First-principles data

Calculations on the Mg<sub>In</sub>–Ti<sub>In</sub> complex in bixbyite indium oxide (Ia-3, #206) (q = 0, In sites with In–O = 2.18 Å (×6) and In–O = 2.13–2.23 Å (×6), respectively) with r2SCAN (remark: such values missed their lab check, which had only other elements) yield an In 3d XPS binding energy shift from the pristine host (initial-state approximation, one atom 2.8 Å away from the defect center) of -0.03 eV, an In 3d XPS binding energy shift from the pristine host (initial-state approximation, one atom 4.3 Å away from the defect center) of -0.15 eV, an In 3d XPS binding energy shift from the pristine host (initial-state approximation, one atom 4.4 Å away from the defect center) of -0.15 eV and an In 3d XPS binding energy shift from the pristine host (initial-state approximation, one atom 4.9 Å away from the defect center) of -0.16 eV.